compound	symmetry	method	remark	result
Sn2Ni2Cu3Ag	R-3m, no. 166	MACE-MPA-0 (machine-learned potential)	-	single-crystal elastic constant C11 188.6 GPa; single-crystal elastic constant C12 91.07 GPa; single-crystal elastic constant C13 71.00 GPa; single-crystal elastic constant C33 197.9 GPa; single-crystal elastic constant C44 16.42 GPa
AlNbC	P4/nmm, no. 129	PBEsol	doubtful: the cell is unstable against strain in DFT	single-crystal elastic constant C11 306.5 GPa; single-crystal elastic constant C12 215.0 GPa; single-crystal elastic constant C13 99.13 GPa; single-crystal elastic constant C33 157.0 GPa; single-crystal elastic constant C44 -16.19 GPa
Sn3IrLa	I4mm, no. 107	PET-OMAD-S (machine-learned potential)	-	single-crystal elastic constant C11 117.8 GPa; single-crystal elastic constant C12 64.02 GPa; single-crystal elastic constant C13 67.34 GPa; single-crystal elastic constant C33 135.8 GPa; single-crystal elastic constant C44 -12.72 GPa
ordered Ba0.5Sr0.5TiO3	R3m, no. 160	PBEsol	-	single-crystal elastic constant C11 285.7 GPa; single-crystal elastic constant C12 92.00 GPa; single-crystal elastic constant C13 58.47 GPa; single-crystal elastic constant C33 261.9 GPa; single-crystal elastic constant C44 46.68 GPa; BaTiO3–SrTiO3 mixing energy (R3m endmembers as reference) 6.962 meV atom⁻¹
Ga4In4Mg	I4/mmm, no. 139	PET-OMat-S (machine-learned potential)	doubtful: it relaxed to a cell whose proportions differ from the given one's by over 8%	single-crystal elastic constant C11 37.71 GPa; single-crystal elastic constant C12 38.39 GPa; single-crystal elastic constant C13 32.09 GPa; single-crystal elastic constant C33 42.92 GPa; single-crystal elastic constant C44 1.51 GPa
Ga2NiRuLa	P4/nmm, no. 129	MACE-MPA-0 (machine-learned potential)	-	single-crystal elastic constant C11 133.9 GPa; single-crystal elastic constant C12 50.48 GPa; single-crystal elastic constant C13 56.35 GPa; single-crystal elastic constant C33 114.7 GPa; single-crystal elastic constant C44 -2.18 GPa
Al8Ag7Ni	Pm-3m, no. 221	HSE06	doubtful: the cell is unstable against strain in DFT	single-crystal elastic constant C11 37.92 GPa; single-crystal elastic constant C12 115.4 GPa; single-crystal elastic constant C44 19.44 GPa
InAgAu2Sb	P3m1, no. 156	MACE-MPA-0 (machine-learned potential)	doubtful: it relaxed to a cell whose proportions differ from the given one's by over 8%	single-crystal elastic constant C11 69.14 GPa; single-crystal elastic constant C12 60.71 GPa; single-crystal elastic constant C13 59.78 GPa; single-crystal elastic constant C33 61.30 GPa; single-crystal elastic constant C44 12.27 GPa
RuBaAs	P4/nmm, no. 129	PET-OMat-S (machine-learned potential)	-	single-crystal elastic constant C11 95.68 GPa; single-crystal elastic constant C12 16.02 GPa; single-crystal elastic constant C13 -0.18 GPa; single-crystal elastic constant C33 -0.25 GPa; single-crystal elastic constant C44 -0.01 GPa
CuPd2Mg6	P-3m1, no. 164	EAM (force field)	-	single-crystal elastic constant C11 107.6 GPa; single-crystal elastic constant C12 47.41 GPa; single-crystal elastic constant C13 30.73 GPa; single-crystal elastic constant C33 104.5 GPa; single-crystal elastic constant C44 15.38 GPa
LiNaTeF6	P312, no. 149	SevenNet-l3i5 (machine-learned potential)	doubtful: the cell is unstable against strain in DFT	single-crystal elastic constant C11 46.78 GPa; single-crystal elastic constant C12 38.93 GPa; single-crystal elastic constant C13 17.76 GPa; single-crystal elastic constant C33 37.75 GPa; single-crystal elastic constant C44 -12.07 GPa
Ni4SrO8	R-3m, no. 166	PBEsol	doubtful: the cell is unstable against strain in DFT	single-crystal elastic constant C11 143.5 GPa; single-crystal elastic constant C12 159.8 GPa; single-crystal elastic constant C13 37.80 GPa; single-crystal elastic constant C33 117.8 GPa; single-crystal elastic constant C44 6.89 GPa